According to PBEsol on HSE06 geometries, Ti on Hf's site next to Zr on Hf's site in monoclinic HfO2 (space group P21/c) (charge -2, spin 1, about C1 symmetry) has a net spin on all the Hf atoms of 0.24 electrons, a net spin on all the O atoms of 0.34 electrons, a net spin on all the Ti atoms of 1.37 electrons and a net spin on all the Zr atoms of 0.04 electrons.

According to HSE, a strontium atom occupying a hafnium lattice site paired with a strontium atom occupying a hafnium lattice site (SrHf–SrHf) in ordered Hf0.5Zr0.5O2 (space group Pc) (spin-1/2 center of approximate C1 symmetry in the -1 charge state, polar o-phase, Hf and Zr ordered on alternate (001) planes) (remark: this charge is never the stable one) has a net spin on all the Hf atoms of -0.02 electrons, a net spin on all the O atoms of 1.00 electrons, a net spin on all the Sr atoms of 0.03 electrons and a net spin on all the Zr atoms of -0.01 electrons.

At the HSE level, N on O's site next to P on Si's site in HfSiO4 (space group I41/amd) (charge -1, spin 1/2, about C1 symmetry) (remark: this charge is never the stable one) shows a net spin on all the Hf atoms of 0.70 electrons, a net spin on all the N atoms of 0.00 electrons, a net spin on all the O atoms of 0.26 electrons, a net spin on all the P atoms of 0.01 electrons and a net spin on all the Si atoms of 0.03 electrons.